Computed values

1. La2C2SO in Cm: r²SCAN (remark: doubtful: the cell and its end members may not have kept one structure) ΔH_mix relative to LaCO (C2/m) and LaCS (C2/m) 136.6 meV atom⁻¹
2. La4C4SO3 in Cm: DFT-LDA (remark: doubtful: it includes the strain energy of another functional's geometry) ΔH_mix relative to LaCO (C2/m) and LaCS (C2/m) 103.6 meV atom⁻¹